First-principles data

## amorphous HfO2 surface with an OH density of 6.7 nm⁻², reaction O-H* + Hf(MeCp)2Me(OMe) → O-Hf(MeCp)2Me* + MeOH (Hf(MeCp)2Me(OMe) = methoxo(methyl)bis(methylcyclopentadienyl)hafnium) at a full inhibitor layer of trimethoxy(propyl)silane (bound by Si(nPr)(OMe)3 + H* → SiC5H13O2* + CH4O; 2.5 per nm²), supercell area 1.19 nm², p_gas = 10 Pa
transition-state theory on ωB97M-V//r²SCAN+rVV10 results
remark: not checked against measurements; a structure isn't fully relaxed; from a constrained structure, not a true saddle; one patch of a glass that a learned potential made; with estimated vibrations
log10 of the rate constant of the reaction from the adsorbed state in s⁻¹ (250 °C): -35.6

## Si vacancy near the interface of SiO2 on Si(001) under 1.5% biaxial compression, 2.1 Å inside the Si as measured from interface 1, site with 4 bonds to Si, EF = 0 (VBM of Si), relative to elemental Si
r²SCAN results
remark: one site in one model; not checked against measurements
formation energy (charge +1): 1.93 eV
formation energy (charge 0): 2.10 eV
formation energy (charge -1): 2.36 eV
formation energy (charge -2): 3.08 eV

## dehydrated amorphous SiO2 surface exposing strained silicon atoms and bearing 1.4 free OH groups per square nanometer, surface O atom (bonded to Si, and to C of the adsorbate; 1.8 Å below the adsorbate-free surface's top heavy atom) beside reacted CF2 (inserted into a surface Si-O bond), coverage = 0.69/nm2
r²SCAN ΔSCF on r²SCAN+rVV10 geometries results
remark: its lab check passed, but had no case like this; one small patch, and a learned potential made the glass; the surface is metastable, as it has a lower form; other products may be lower
core-level O 1s binding energy (from the vacuum level of the adsorbate-free surface, calibrated to one measured line): 538.79 eV
core-level O 1s binding-energy shift (relative to the substrate's own line): 0.62 eV
initial-state part of the O 1s shift (relative to the substrate's own line): 0.67 eV
final-state (screening) part of the O 1s shift (relative to the substrate's own line): -0.05 eV

## wurtzite-type GaN with yttrium substituted on 8.33% of the cation sites, (0001) film biaxially strained by 0%, one Ga44Y4N48 SQS, P reversal in 48 f.u., lowest path found, path unconstrained
r²SCAN results
remark: not checked against measurements
switching barrier: 95.6 meV per formula unit

## AlEt3 adsorbed on Si(100)-(2×1), with one OH and one H on each dimer, and every OH on the same side of the row, non-dissociative adsorption, θ = 0.85 nm⁻²
r²SCAN+rVV10 results
deformation energy of the surface: 0.16 eV
deformation energy of the adsorbate: 0.32 eV
interaction energy of the deformed adsorbate and surface: -1.89 eV
nonlocal dispersion term of the adsorption energy: -0.46 eV

## the aqueous conversion of [Cu(C4H2O4)(H2O)3] (square pyramidal, doublet, ligand bound by 2 carboxyl O) to [Cu(C4H2O4)(H2O)2] (square planar, doublet, ligand bound by 2 carboxyl O), balanced by liquid water; ligand, in any protonation state: maleate
PBE0-D3(BJ)/SMD//B3LYP-D4 with no outer waters results
remark: not checked against measurements
standard Gibbs energy change at 25 °C: 4.5 kJ/mol

## Si-doped tetragonal HfO2 (P42/nmc) with 6.25% of the cation sites substituted, lattice-matched to the polar phase's (001) plane under 0% biaxial strain, own minimum-energy orientation, cation disorder from a single Hf30Si2O64 SQS
r²SCAN+rVV10 results
remark: this method missed its lab check; the tetragonal cell is distorted, and is tetragonal only on average
energy relative to the polar Pca21 film: -15.0 meV per formula unit

## gas-phase electron-impact dissociative ionization ReF3 + e⁻ → F⁺ + ReF2 + 2e⁻
ωB97M-V//ωB97X-D3(BJ) results
remark: not checked against measurements; unsure, as CCSD(T) disagrees
thermochemical threshold energy at 0 K: 22.25 eV

## Zn adatom on free-standing 1H-MoS2 monolayer with a MoS_3 vacancy cut from the upper face, one Mo removed with three of its S neighbours, adatom arriving from the upper side, at its relaxed position
r²SCAN+rVV10 results
remark: this method missed its lab check
height above the sheet's mid-plane: 0.01 Å

## bare RuAl(110), F atom (bonded to Al and Ru of the surface) of reacted ClF3 (split into Cl (on Al and Ru), F (on Al and Ru) and 2 × F (on Al)), coverage 1.00 per nm²
RPBE ΔSCF on r²SCAN+rVV10 geometries results
remark: not checked against measurements; other products may be lower
core-level F 1s binding-energy shift (relative to F bonded to Cl in gaseous ClF3, the mean over its unlike such atoms, after adding the adsorbate-free surface's work function): -4.28 eV

## cyclo[C(CHCH3)CHCHCHCH] surface species on rhodium (111)
RPBE//rev-vdW-DF2 results
remark: the same calculation in rev-vdW-DF2 missed its lab check
adsorption energy (negative if bound): -1.64 eV
formation energy (against CH4(g) and H2(g)): 7.39 eV

## bare Mo(110), tricarbonyl(cycloheptatriene)molybdenum adsorbed on a full inhibitor layer of (dimethylamino)trimethylsilane (bound by SiMe3(NMe2) → SiC5H14N* + ½ H2; 2.0 per nm²), 1.54 nm² cell
optB88-vdW//r²SCAN+rVV10 results
remark: not checked against measurements; it binds more strongly between the inhibitors
molecular adsorption energy (negative if bound): -0.74 eV

## H2 adsorbed on Ru(0001) precovered with 2.9 tmm per nm², 1.02 nm² cell, tmm: trimethylenemethane
r²SCAN+rVV10//rev-vdW-DF2 results
remark: a rough estimate, and no saddle
energy to press the molecule through the layer, relative to the gas: 0.14 eV

## gas-phase dissociation EtCOMe → CH3CHC(O)CH3 + H, parent molecule: 2-butanone
PBE0-D3(BJ)//ωB97X-D3(BJ) results
remark: not checked against measurements
bond dissociation energy at 0 K: 3.65 eV

## ZrN (Fm-3m), one F atom captured by the N monovacancy, vacancy creation plus F insertion beside 6 Zr, HF dissociating to supply F and give off H2, removed N at the pure element's chemical potential
r²SCAN results
remark: not checked against measurements
solution energy (without zero-point energy): 3.10 eV
solution energy (with zero-point energy): 3.03 eV

## CuAl2 (I4/mcm), N interstitial
r²SCAN results
relaxation volume (192-site supercell): 6.9 Å³
distance from the defect atom to the nearest Al atom: 1.89 Å

## low-density amorphous InGaZnO4 (mass density 5.24 g/cm³) containing an O_i defect, peroxide-type site, coordination in charge state 0: O_a (Ga 1.89 Å, Zn 2.11 Å), O_b (Ga 1.93 Å, Zn 2.18 Å)
HSE results
remark: a learned potential made the glass; not checked against measurements, and a related check on crystals missed; a single hole may be bound too weakly; one site in one model; a lower form of another sort isn't counted
transition level below conduction band (0/-1): 0.25 eV
transition level below conduction band (-1/-2): 1.92 eV
transition level above valence band (0/-1): 2.23 eV
transition level above valence band (-1/-2): 0.56 eV

## lutetium-doped HfO2, monoclinic P21/c polymorph, 12.5% cation-site substitution, 3.12% of O sites vacant as compensation, zero external stress, random alloy modelled by one Hf28Lu4O62 SQS
GGA-PBEsol results
remark: not checked against measurements
energy relative to the polar Pca21 phase: -42.7 meV per formula unit

## amorphous Al2O3 surface with an OH density of 7.2 nm⁻², reaction O-H* + MoO2Cl2 → O-MoO2Cl* + HCl at a full inhibitor layer of butyltrihydroxysilane (bound by Si(nBu)(OH)3 + OH* → SiC4H11O3* + H2O; 3.6 per nm²), less one molecule per cell,, 1.11 nm² supercell
ωB97M-V//r²SCAN+rVV10 results
remark: not checked against measurements; one patch of a glass that a learned potential made; the separated products may be too high; the slab has a lower form
reaction energy (from the separated reactants to the separated products): -0.48 eV

## the gas-phase dissociative electron attachment e⁻ + HMe-amd → CH3NC(CH3)NH + CH3⁻, parent molecule: N,N'-dimethylacetamidine
r²SCAN-D4//ωB97X-D3(BJ) results
remark: not checked against measurements
thermochemical threshold energy at 0 K: 3.14 eV

## NiSi (Pnma), free-standing [100] nanowire (d = 0.64 nm), 14 atoms per unit cell, composition Ni7Si7, T = 300 K, transport along the wire axis, projected onto atomic spheres
r²SCAN results
remark: partly reconstructed from the ideal cut; magnetic here, unlike the bulk, perhaps spuriously; functionals differ widely on its moments; another spin state competes
share of the ballistic conductance (on the undercoordinated atoms): 98.0 %

## monoclinic ZrO2 (P21/c), As replacing Zr, in the q = -1 charge state
r²SCAN results
displacement of As from the lattice site: 0.40 Å

## gaseous aminotrimethylsilane (SiMe3(NH2)), Si atom (bonded to N and 3 C), isolated molecule
RPBE ΔSCF on r²SCAN+rVV10 geometries results
core-level Si 2p3/2 binding energy (from the vacuum level, calibrated to one measured line): 105.96 eV
core-level Si 2p3/2 binding-energy shift (relative to Si bonded to 4 H in gaseous SiH4): -1.14 eV

## W (Im-3m), free-standing 0.6 nm diameter [110] nanowire, 8 atoms per repeat
r²SCAN results
remark: magnetic here, unlike the bulk, perhaps spuriously
mean change in bond length on relaxing from the ideal cut: -5.5 %
largest distance between nuclei across the wire: 4.8 Å